Computed values

HfO<sub>2</sub> (#29), Y–F complex (Y<sub>Hf</sub>–F<sub>O</sub>), charge -1, spin 1/2, on the O site with 3 Hf at a mean 2.10 Å, about C1 symmetry, nucleus: Hf with 7 O at 2.06 to 2.22 Å, 3.38 Å from the atom with the most spin by PBEsol on HSE06 geometries (remark: hardly checked against measurements for such a metal; this charge is never the stable one; the electron may be partly the host's own; the orbital term is left out, and may be large; the isotropic part lacks core polarization) => isotropic hyperfine coupling constant of ¹⁷⁷Hf 29.0 MHz, ¹⁷⁷Hf anisotropic hyperfine parameter b (A∥ = a + 2b) -1.12 MHz